DFT results

When antimony on Si sites in the tetragonal WSi2(110) / Ta-terminated WC-type TaN(0001) coincidence interface (solute at an Si site, 1.0 Å from the interface plane, 0.71 nm² of interface per solute atom, matching 4:9 surface unit cells, rotated 0.2°, TaN at 3.1% and 2.3% strain) is calculated with r²SCAN (remark: not checked against measurements; an idealized interface, with no sites tried inside the TaN), the E_seg relative to a substitutional site in bulk WSi2 (negative if bound) is -0.52 eV.
When Mo replacing Si at the (114)[1-10] STGB in C11b WSi2 (one solute per 0.82 nm² of boundary area) is calculated with GGA-PBEsol (remark: not checked against measurements), the E_seg at the most stable segregation site, relative to a substitutional site in bulk WSi2 (negative if bound) is -3.15 eV.